Simulation summary

compound	space group	case	theory	result
Mg₅P₈	C2/m	-	HISS	computed largest energy gap near the Fermi level 1.583 eV; computed gap between the highest occupied and lowest unoccupied levels 1.583 eV
CoCuAl₂	Fm3̄m	-	EAM (force field)	B0 80 GPa
Y₂Cu₄SnGe₃	C222	Zn incorporated on the Cu sublattice (site 3 of 3), on 1 of 12 sublattice sites	PET-OMAD-S (machine-learned potential)	ΔE_sub 0.35 eV
V₅Ru₂	C2/m	(100)-oriented surface, 4.6 Å slab	PET-MAD-S 1.6 (machine-learned potential)	surface energy σ 3.27 J/m^2